Relaxed structures from a DFT study of Mg substituting for Al at the Σ3 (111)[1-10] symmetric tilt grain boundary in CsCl-type IrAl

They can include metastable forms and reference structures, such as a clean host or a free molecule. Learned potentials proposed many of the starting structures, and made any amorphous part.

A periodic cell (Al63Ir64Mg), relaxed in r2SCAN:
128
Lattice="11.9744 0 0 0 11.9744 0 0 0 11.9744" pbc="T T T"
Ir 5.99 0.001 0.002
Ir 8.975 0.001 0.002
Ir 5.99 2.993 0.002
Ir 8.975 2.993 0.001
Ir 0 5.991 0.001
Ir 2.992 5.991 0.001
Ir 5.987 5.988 0.001
Ir 8.979 5.988 0.001
Ir 0 8.976 0.001
Ir 2.992 8.976 0.001
Ir 5.987 8.98 0
Ir 8.979 8.98 0.001
Mg 1.497 1.497 1.498
Al 4.469 1.497 1.497
Al 7.483 1.497 1.497
Al 10.496 1.497 1.498
Al 1.496 4.47 1.497
Al 4.489 4.49 1.497
Al 7.483 4.489 1.497
Al 10.477 4.49 1.497
Al 1.496 7.484 1.497
Al 4.488 7.484 1.497
Al 7.483 7.484 1.497
Al 10.478 7.484 1.497
Al 1.496 10.498 1.497
Al 4.489 10.478 1.497
Al 7.483 10.479 1.497
Al 10.477 10.478 1.497
Ir 5.991 0.001 2.993
Ir 8.976 0.001 2.993
Ir 3.018 3.019 3.019
Ir 5.99 2.993 2.993
Ir 8.975 2.993 2.993
Ir 11.949 3.018 3.019
Ir 0 5.992 2.993
Ir 2.992 5.992 2.993
Ir 5.987 5.988 2.994
Ir 8.979 5.988 2.994
Ir 0 8.976 2.994
Ir 2.992 8.976 2.994
Ir 5.987 8.98 2.994
Ir 8.979 8.98 2.994
Ir 3.017 11.949 3.019
Ir 11.949 11.95 3.019
Al 1.496 1.497 4.47
Al 4.489 1.497 4.491
Al 7.483 1.496 4.489
Al 10.477 1.497 4.491
Al 1.496 4.49 4.491
Al 4.491 4.492 4.493
Al 7.483 4.488 4.489
Al 10.475 4.492 4.492
Al 1.496 7.484 4.489
Al 4.488 7.484 4.489
Al 7.483 7.484 4.49
Al 10.478 7.484 4.489
Al 1.496 10.478 4.491
Al 4.491 10.476 4.492
Al 7.483 10.479 4.489
Al 10.475 10.476 4.492
Ir 0 0.001 5.992
Ir 2.992 0.001 5.992
Ir 5.987 0 5.988
Ir 8.979 0 5.988
Ir 0 2.993 5.992
Ir 2.992 2.993 5.992
Ir 5.987 2.993 5.989
Ir 8.979 2.993 5.988
Ir -0.001 5.988 5.989
Ir 2.993 5.988 5.989
Ir 5.986 5.987 5.987
Ir 8.98 5.987 5.988
Ir -0.001 8.98 5.989
Ir 2.993 8.98 5.989
Ir 5.986 8.981 5.987
Ir 8.98 8.981 5.988
Al 1.496 1.497 7.484
Al 4.488 1.496 7.484
Al 7.483 1.496 7.484
Al 10.478 1.497 7.484
Al 1.496 4.489 7.484
Al 4.488 4.488 7.484
Al 7.483 4.49 7.485
Al 10.478 4.489 7.484
Al 1.496 7.484 7.485
Al 4.489 7.484 7.484
Al 7.483 7.484 7.485
Al 10.477 7.484 7.485
Al 1.496 10.479 7.484
Al 4.488 10.479 7.485
Al 7.483 10.478 7.485
Al 10.478 10.479 7.485
Ir 0 0.001 8.977
Ir 2.992 0.001 8.977
Ir 5.987 0 8.981
Ir 8.979 0 8.981
Ir 0 2.993 8.977
Ir 2.992 2.993 8.977
Ir 5.987 2.993 8.981
Ir 8.979 2.993 8.981
Ir -0.001 5.988 8.981
Ir 2.993 5.988 8.98
Ir 5.986 5.987 8.981
Ir 8.98 5.987 8.981
Ir -0.001 8.98 8.98
Ir 2.993 8.98 8.98
Ir 5.986 8.981 8.981
Ir 8.98 8.981 8.981
Al 1.496 1.497 10.498
Al 4.489 1.497 10.478
Al 7.483 1.497 10.48
Al 10.477 1.497 10.478
Al 1.496 4.49 10.478
Al 4.491 4.492 10.476
Al 7.483 4.488 10.48
Al 10.475 4.492 10.477
Al 1.496 7.484 10.479
Al 4.488 7.484 10.479
Al 7.483 7.484 10.478
Al 10.478 7.484 10.48
Al 1.496 10.478 10.478
Al 4.491 10.476 10.476
Al 7.483 10.479 10.48
Al 10.475 10.476 10.476
Ir 3.017 3.018 11.95
Ir 11.949 3.018 11.951
Ir 3.017 11.95 11.95
Ir 11.949 11.95 11.95

A periodic cell (Al63Ir64Mg), relaxed in r2SCAN with the first 20 atoms held:
128
Lattice="8.4672 0 0 4.2336 7.3328 0 0 0 28.9184" pbc="T T T"
Al 3.175 0.611 0
Al 7.409 0.611 0
Al 5.292 4.277 0
Al 9.526 4.277 0
Ir 3.175 3.055 1.289
Ir 7.409 3.055 1.289
Ir 5.292 6.722 1.289
Ir 9.526 6.722 1.289
Al 1.058 1.833 1.959
Al 5.292 1.833 1.959
Al 3.175 5.5 1.959
Al 7.409 5.5 1.959
Al 1.058 1.833 26.959
Al 5.292 1.833 26.959
Al 3.175 5.5 26.959
Al 7.409 5.5 26.959
Ir 3.175 3.055 27.63
Ir 7.409 3.055 27.63
Ir 5.292 6.722 27.63
Ir 9.526 6.722 27.63
Ir 3.175 0.611 2.968
Ir 7.409 0.611 2.968
Ir 5.292 4.278 2.967
Ir 9.526 4.278 2.968
Al 3.176 3.056 3.784
Al 7.409 3.056 3.783
Al 5.293 6.723 3.783
Al 9.526 6.723 3.783
Ir 1.059 1.834 4.659
Ir 5.293 1.834 4.659
Ir 3.176 5.5 4.659
Ir 7.409 5.5 4.659
Al 3.176 0.612 5.489
Al 7.41 0.612 5.488
Al 5.293 4.279 5.488
Al 9.527 4.279 5.489
Ir 3.177 3.057 6.373
Ir 7.41 3.056 6.373
Ir 5.293 6.724 6.373
Ir 9.527 6.723 6.373
Al 1.061 1.835 7.227
Al 5.293 1.835 7.227
Al 3.177 5.501 7.227
Al 7.41 5.501 7.225
Ir 3.177 0.613 8.077
Ir 7.411 0.613 8.077
Ir 5.294 4.28 8.077
Ir 9.527 4.28 8.077
Al 3.178 3.058 8.967
Al 7.411 3.057 8.963
Al 5.294 6.724 8.963
Al 9.528 6.724 8.963
Ir 1.063 1.837 9.791
Ir 5.293 1.837 9.791
Ir 3.178 5.5 9.791
Ir 7.412 5.502 9.789
Al 3.178 0.614 10.672
Al 7.412 0.614 10.67
Al 5.295 4.28 10.673
Al 9.529 4.28 10.672
Ir 3.179 3.059 11.491
Ir 7.412 3.053 11.476
Ir 5.291 6.728 11.476
Ir 9.534 6.728 11.476
Al 1.07 1.841 12.502
Al 5.289 1.841 12.503
Al 3.179 5.494 12.503
Al 7.412 5.503 12.468
Ir 3.181 0.561 13.173
Ir 7.414 0.615 13.165
Ir 5.344 4.308 13.174
Ir 9.484 4.309 13.173
Al 7.421 3.048 14.459
Mg 3.183 3.061 14.459
Al 5.291 6.738 14.459
Al 9.55 6.737 14.459
Ir 3.182 0.561 15.746
Ir 5.345 4.309 15.745
Ir 9.485 4.309 15.746
Ir 7.416 0.616 15.754
Al 1.072 1.841 16.416
Al 5.29 1.841 16.415
Al 3.181 5.495 16.415
Al 7.414 5.503 16.45
Ir 3.181 3.059 17.428
Ir 7.414 3.053 17.443
Ir 5.292 6.728 17.443
Ir 9.536 6.728 17.443
Al 3.18 0.615 18.246
Al 7.413 0.614 18.249
Al 5.296 4.28 18.246
Al 9.531 4.28 18.246
Ir 1.065 1.837 19.127
Ir 5.295 1.837 19.127
Ir 3.18 5.5 19.127
Ir 7.413 5.503 19.13
Al 3.179 3.058 19.952
Al 7.413 3.058 19.955
Al 5.296 6.725 19.956
Al 9.53 6.725 19.956
Ir 3.179 0.613 20.842
Ir 7.412 0.613 20.841
Ir 5.296 4.28 20.842
Ir 9.529 4.28 20.842
Al 1.062 1.836 21.692
Al 5.295 1.836 21.692
Al 3.178 5.501 21.692
Al 7.412 5.502 21.694
Ir 3.178 3.057 22.545
Ir 7.412 3.057 22.546
Ir 5.294 6.724 22.546
Ir 9.529 6.724 22.546
Al 3.177 0.613 23.43
Al 7.411 0.613 23.431
Al 5.294 4.279 23.43
Al 9.528 4.279 23.43
Ir 1.06 1.834 24.26
Ir 5.293 1.834 24.26
Ir 3.177 5.501 24.26
Ir 7.41 5.501 24.26
Al 3.176 3.056 25.135
Al 7.41 3.056 25.136
Al 5.293 6.723 25.136
Al 9.527 6.723 25.136
Ir 3.176 0.612 25.951
Ir 7.409 0.612 25.951
Ir 5.292 4.278 25.951
Ir 9.526 4.278 25.951

A periodic cell (Al63Ir64Mg), relaxed in r2SCAN with the first 20 atoms held:
128
Lattice="8.4672 0 0 4.2336 7.3328 0 0 0 28.9184" pbc="T T T"
Al 3.175 0.611 0
Al 7.409 0.611 0
Al 5.292 4.277 0
Al 9.526 4.277 0
Ir 3.175 3.055 1.289
Ir 7.409 3.055 1.289
Ir 5.292 6.722 1.289
Ir 9.526 6.722 1.289
Al 1.058 1.833 1.959
Al 5.292 1.833 1.959
Al 3.175 5.5 1.959
Al 7.409 5.5 1.959
Al 1.058 1.833 26.959
Al 5.292 1.833 26.959
Al 3.175 5.5 26.959
Al 7.409 5.5 26.959
Ir 3.175 3.055 27.63
Ir 7.409 3.055 27.63
Ir 5.292 6.722 27.63
Ir 9.526 6.722 27.63
Ir 3.175 0.612 2.968
Ir 7.409 0.612 2.968
Ir 5.292 4.278 2.967
Ir 9.525 4.278 2.968
Al 3.175 3.056 3.785
Al 7.409 3.056 3.785
Al 5.292 6.723 3.785
Al 9.526 6.722 3.783
Ir 1.058 1.834 4.661
Ir 5.292 1.834 4.658
Ir 3.175 5.5 4.658
Ir 7.409 5.5 4.658
Al 3.175 0.613 5.491
Al 7.41 0.613 5.491
Al 5.292 4.279 5.49
Al 9.526 4.278 5.491
Ir 3.174 3.056 6.374
Ir 7.41 3.056 6.374
Ir 5.292 6.725 6.374
Ir 9.526 6.723 6.37
Al 1.059 1.835 7.239
Al 5.292 1.836 7.225
Al 3.177 5.501 7.226
Al 7.408 5.501 7.225
Ir 3.177 0.612 8.079
Ir 7.408 0.612 8.079
Ir 5.293 4.28 8.074
Ir 9.526 4.281 8.079
Al 3.174 3.057 8.97
Al 7.411 3.057 8.97
Al 5.293 6.726 8.97
Al 9.526 6.724 8.956
Ir 1.06 1.836 9.793
Ir 5.293 1.837 9.783
Ir 3.177 5.502 9.783
Ir 7.409 5.502 9.783
Al 3.162 0.622 10.69
Al 7.424 0.622 10.69
Al 5.293 4.28 10.666
Al 9.527 4.264 10.69
Ir 9.528 6.725 11.442
Ir 3.199 3.071 11.493
Ir 7.389 3.071 11.494
Ir 5.294 6.7 11.494
Al 5.294 1.84 12.469
Al 3.18 5.501 12.47
Al 7.408 5.501 12.468
Mg 1.061 1.837 12.634
Ir 3.271 0.561 13.195
Ir 7.32 0.562 13.195
Ir 5.295 4.281 13.173
Ir 9.529 4.388 13.194
Al 3.216 3.08 14.454
Al 7.392 3.082 14.453
Al 5.305 6.695 14.453
Al 9.536 6.729 14.474
Ir 3.169 0.623 15.748
Ir 7.429 0.623 15.747
Ir 9.533 4.266 15.748
Ir 5.3 4.282 15.758
Al 1.064 1.837 16.427
Al 5.298 1.837 16.418
Al 3.182 5.503 16.418
Al 7.415 5.503 16.419
Ir 3.181 3.059 17.435
Ir 7.416 3.058 17.435
Ir 5.298 6.726 17.435
Ir 9.532 6.725 17.42
Al 3.18 0.615 18.248
Al 7.415 0.615 18.247
Al 5.297 4.28 18.249
Al 9.531 4.279 18.248
Ir 1.064 1.836 19.126
Ir 5.298 1.834 19.122
Ir 3.178 5.504 19.122
Ir 7.416 5.504 19.122
Al 3.18 3.058 19.953
Al 7.414 3.058 19.953
Al 5.297 6.724 19.953
Al 9.53 6.724 19.951
Ir 3.18 0.613 20.839
Ir 7.413 0.613 20.839
Ir 5.296 4.28 20.838
Ir 9.53 4.28 20.839
Al 1.062 1.835 21.692
Al 5.296 1.835 21.691
Al 3.179 5.502 21.691
Al 7.413 5.502 21.691
Ir 3.179 3.057 22.543
Ir 7.412 3.057 22.543
Ir 5.295 6.723 22.543
Ir 9.529 6.723 22.543
Al 3.178 0.612 23.429
Al 7.411 0.612 23.429
Al 5.295 4.279 23.43
Al 9.528 4.279 23.429
Ir 1.06 1.834 24.258
Ir 5.294 1.834 24.258
Ir 3.177 5.5 24.258
Ir 7.411 5.5 24.258
Al 3.177 3.056 25.135
Al 7.41 3.056 25.135
Al 5.293 6.722 25.135
Al 9.527 6.722 25.135
Ir 7.409 0.611 25.95
Ir 3.176 0.611 25.95
Ir 5.293 4.278 25.951
Ir 9.526 4.278 25.95

A slab (Al63Ir64Mg), relaxed in r2SCAN with the first 20 atoms held:
128
Lattice="8.4672 0 0 4.2336 7.3328 0 0 0 40.12" pbc="T T F"
Al 5.289 1.839 17.598
Al 9.523 1.839 17.598
Al 7.406 5.506 17.598
Al 11.639 5.506 17.598
Ir 3.172 3.061 18.259
Ir 7.406 3.061 18.259
Ir 5.289 6.728 18.259
Ir 9.523 6.728 18.259
Al 3.172 0.617 19.563
Al 7.406 0.617 19.563
Al 5.289 4.283 19.563
Al 9.523 4.283 19.563
Ir 3.172 3.061 20.841
Ir 7.406 3.061 20.841
Ir 5.289 6.728 20.841
Ir 9.523 6.728 20.841
Al 5.289 1.839 21.519
Al 9.523 1.839 21.519
Al 7.406 5.506 21.519
Al 11.639 5.506 21.519
Ir 3.172 0.62 6.494
Ir 7.406 0.62 6.494
Ir 5.289 4.286 6.494
Ir 9.523 4.286 6.494
Al 5.289 1.841 7.069
Al 9.523 1.841 7.069
Al 7.406 5.507 7.069
Al 11.639 5.507 7.069
Ir 3.172 3.063 8.055
Ir 7.406 3.063 8.055
Ir 5.289 6.729 8.054
Ir 9.523 6.729 8.054
Al 3.172 0.618 8.882
Al 7.406 0.618 8.882
Al 5.289 4.284 8.882
Al 9.523 4.284 8.882
Ir 5.289 1.84 9.762
Ir 9.523 1.84 9.762
Ir 7.406 5.507 9.762
Ir 11.639 5.507 9.762
Al 3.172 3.062 10.567
Al 7.406 3.062 10.567
Al 5.289 6.728 10.567
Al 9.523 6.728 10.567
Ir 3.172 0.618 11.479
Ir 7.406 0.618 11.479
Ir 5.289 4.284 11.479
Ir 9.523 4.284 11.479
Al 5.289 1.839 12.321
Al 9.523 1.839 12.321
Al 7.406 5.506 12.321
Al 11.639 5.506 12.321
Ir 3.172 3.062 13.176
Ir 7.406 3.062 13.176
Ir 5.289 6.728 13.176
Ir 9.523 6.728 13.176
Al 3.172 0.617 14.061
Al 7.406 0.617 14.061
Al 5.289 4.284 14.061
Al 9.523 4.284 14.061
Ir 5.289 1.84 14.89
Ir 9.523 1.84 14.89
Ir 7.406 5.506 14.89
Ir 11.639 5.506 14.89
Al 3.172 3.062 15.764
Al 7.406 3.062 15.764
Al 5.289 6.728 15.764
Al 9.523 6.728 15.764
Ir 3.172 0.618 16.582
Ir 7.406 0.618 16.582
Ir 5.289 4.285 16.582
Ir 9.523 4.285 16.582
Ir 3.172 0.617 22.521
Ir 7.406 0.617 22.521
Ir 5.289 4.283 22.521
Ir 9.523 4.283 22.521
Al 3.172 3.06 23.341
Al 7.406 3.06 23.338
Al 5.289 6.726 23.338
Al 9.523 6.726 23.338
Ir 5.289 1.838 24.213
Ir 9.523 1.838 24.213
Ir 7.406 5.504 24.213
Ir 11.639 5.504 24.213
Al 3.172 0.616 25.048
Al 7.406 0.615 25.047
Al 5.288 4.281 25.048
Al 9.524 4.281 25.048
Ir 3.172 3.059 25.928
Ir 7.406 3.059 25.922
Ir 5.289 6.725 25.922
Ir 9.523 6.725 25.922
Al 5.288 1.837 26.792
Al 9.524 1.837 26.792
Al 7.406 5.502 26.791
Al 11.639 5.501 26.792
Ir 3.172 0.615 27.631
Ir 7.406 0.613 27.628
Ir 5.288 4.279 27.631
Ir 9.524 4.279 27.631
Al 3.172 3.058 28.536
Al 7.406 3.058 28.505
Al 5.29 6.724 28.505
Al 9.522 6.724 28.505
Ir 5.289 1.835 29.346
Ir 9.523 1.835 29.346
Ir 7.406 5.502 29.347
Ir 11.64 5.501 29.345
Al 3.172 0.616 30.257
Al 7.406 0.614 30.256
Al 5.287 4.279 30.257
Al 9.525 4.279 30.257
Ir 7.406 3.043 31.004
Ir 3.172 3.058 31.048
Ir 5.277 6.731 31.005
Ir 9.535 6.731 31.005
Al 7.406 5.503 32.109
Al 1.071 1.845 32.16
Al 5.274 1.845 32.16
Al 3.173 5.485 32.158
Ir 3.173 0.567 32.735
Ir 7.406 0.615 32.747
Ir 5.331 4.306 32.734
Ir 9.481 4.306 32.735
Al 7.406 3.055 33.612
Al 5.288 6.724 33.612
Al 9.525 6.725 33.612
Mg 3.173 3.059 33.899

A slab (Al63Ir64Mg), relaxed in r2SCAN with the first 20 atoms held:
128
Lattice="8.4672 0 0 4.2336 7.3328 0 0 0 40.12" pbc="T T F"
Al 5.289 1.839 17.598
Al 9.523 1.839 17.598
Al 7.406 5.506 17.598
Al 11.639 5.506 17.598
Ir 3.172 3.061 18.259
Ir 7.406 3.061 18.259
Ir 5.289 6.728 18.259
Ir 9.523 6.728 18.259
Al 3.172 0.617 19.563
Al 7.406 0.617 19.563
Al 5.289 4.283 19.563
Al 9.523 4.283 19.563
Ir 3.172 3.061 20.841
Ir 7.406 3.061 20.841
Ir 5.289 6.728 20.841
Ir 9.523 6.728 20.841
Al 5.289 1.839 21.519
Al 9.523 1.839 21.519
Al 7.406 5.506 21.519
Al 11.639 5.506 21.519
Mg 3.172 3.063 5.346
Ir 3.172 0.631 6.478
Ir 7.406 0.618 6.492
Ir 5.28 4.278 6.479
Ir 9.532 4.278 6.479
Al 5.303 1.83 7.049
Al 9.509 1.83 7.049
Al 7.406 5.507 7.041
Al 11.639 5.521 7.051
Ir 7.406 3.071 8.036
Ir 5.298 6.723 8.036
Ir 9.514 6.723 8.036
Ir 3.172 3.062 8.096
Al 3.172 0.616 8.886
Al 7.406 0.617 8.88
Al 5.289 4.283 8.887
Al 9.523 4.283 8.887
Ir 5.286 1.841 9.756
Ir 9.526 1.841 9.756
Ir 7.406 5.506 9.757
Ir 11.639 5.502 9.757
Al 3.172 3.061 10.598
Al 7.406 3.06 10.558
Al 5.288 6.728 10.557
Al 9.524 6.728 10.557
Ir 3.172 0.615 11.48
Ir 7.406 0.617 11.474
Ir 5.291 4.285 11.48
Ir 9.521 4.285 11.48
Al 5.291 1.838 12.319
Al 9.521 1.838 12.319
Al 7.406 5.505 12.319
Al 11.639 5.507 12.319
Ir 3.172 3.061 13.181
Ir 7.406 3.061 13.175
Ir 5.289 6.728 13.174
Ir 9.523 6.728 13.174
Al 3.172 0.616 14.061
Al 7.406 0.617 14.059
Al 5.29 4.284 14.062
Al 9.522 4.284 14.061
Ir 5.289 1.839 14.89
Ir 9.523 1.839 14.89
Ir 7.406 5.506 14.89
Ir 11.64 5.506 14.89
Al 3.172 3.062 15.766
Al 7.406 3.061 15.763
Al 5.289 6.728 15.763
Al 9.523 6.728 15.763
Ir 3.172 0.617 16.582
Ir 7.406 0.618 16.581
Ir 5.29 4.284 16.582
Ir 9.522 4.284 16.582
Ir 3.172 0.618 22.524
Ir 7.406 0.618 22.523
Ir 5.289 4.284 22.523
Ir 9.523 4.284 22.524
Al 3.172 3.06 23.343
Al 7.406 3.061 23.337
Al 5.289 6.727 23.338
Al 9.523 6.727 23.338
Ir 5.289 1.839 24.216
Ir 9.522 1.839 24.216
Ir 7.406 5.505 24.217
Ir 11.639 5.505 24.216
Al 3.172 0.619 25.048
Al 7.406 0.616 25.049
Al 5.286 4.281 25.048
Al 9.525 4.281 25.048
Ir 3.172 3.059 25.936
Ir 7.406 3.061 25.925
Ir 5.29 6.725 25.925
Ir 9.521 6.725 25.925
Al 5.287 1.838 26.79
Al 9.525 1.838 26.79
Al 7.406 5.503 26.796
Al 11.639 5.501 26.79
Ir 3.172 0.62 27.635
Ir 7.406 0.614 27.633
Ir 5.284 4.278 27.635
Ir 9.528 4.278 27.635
Al 7.406 3.062 28.499
Al 5.292 6.723 28.499
Al 9.52 6.723 28.499
Al 3.172 3.059 28.572
Ir 5.297 1.831 29.352
Ir 9.515 1.831 29.352
Ir 7.406 5.503 29.363
Ir 11.639 5.512 29.352
Al 3.172 0.619 30.243
Al 5.285 4.278 30.242
Al 9.527 4.278 30.242
Al 7.406 0.614 30.274
Ir 7.406 3.035 31.006
Ir 5.269 6.736 31.008
Ir 9.542 6.736 31.008
Ir 3.172 3.059 31.1
Al 1.081 1.853 32.129
Al 5.263 1.853 32.129
Al 3.172 5.472 32.13
Al 7.406 5.504 32.133
Ir 3.172 0.565 32.697
Ir 5.334 4.308 32.697
Ir 9.477 4.307 32.697
Ir 7.406 0.615 32.791
Al 7.406 3.063 33.576
Al 5.293 6.72 33.578
Al 9.518 6.72 33.578
